Simulation summary

Task: estimate the r²SCAN+rVV10 result for the band of the O-H stretch of weakly hydrogen-bonded OH bonded to Si (2 modes per cell) at the reacting site before the step O-HfCl3* + N2H4 → O-HfCl2(NHNH2)* + HCl (earlier: HfCl4 binds at O-H and loses Cl as HCl) on Q³ α-cristobalite SiO2(101) surface (4.9 SiOH nm⁻²) (cell area 1.6 nm²) (remark: such values missed their lab check in r2SCAN+rVV10; rough for a hydrogen-bonded group).
Answer: anharmonic wavenumber (Morse estimate) 3589 cm-1

Task: estimate the r²SCAN+rVV10 result for the band of the O-H stretch of hydrogen-bonded OH bonded to two Zr (one mode per cell) at the reacting site after the step O-H* + HfCl4 → O-HfCl3* + HCl on hydroxylated monoclinic ZrO2(-111), with 4.5 bridging OH per nm² (1.3 nm² cell) (remark: such values missed their lab check in r2SCAN+rVV10; the product may have lower forms; rough for a hydrogen-bonded group).
Answer: anharmonic wavenumber (Morse estimate) 3462 cm-1

Task: estimate the r²SCAN+rVV10 result for the band of the O-H stretch of hydrogen-bonded OH bonded to two Al (the higher in wavenumber of 2 such; 3 modes per cell) at the reacting site after the step O-H* + Si(nPr)Cl3 → O-Si(nPr)Cl2* + HCl on surface-hydroxylated α-Al2O3(0001) with bridge-bonded OH at an areal density of 15.3 nm⁻² (cell area 1.4 nm²) (remark: such values missed their lab check in r2SCAN+rVV10; the product may have lower forms; rough for a hydrogen-bonded group).
Answer: anharmonic wavenumber (Morse estimate) 3543 cm-1

Q: What does r²SCAN+rVV10 give for the band of the antisymmetric N-H stretch of hydrogen-bonded NH2 bonded to Si (6 modes per cell) at the reacting site before the step N-H* + HfCl4 → N-HfCl3* + HCl on β-Si3N4(10-10) with NH2 and NH coverages of 4.5 and 4.5 nm⁻² (cell area 1.3 nm²) (remark: such values missed their lab check in r2SCAN+rVV10; rough for a hydrogen-bonded group)?
A: The anharmonic wavenumber (Morse estimate) is 3371 cm-1.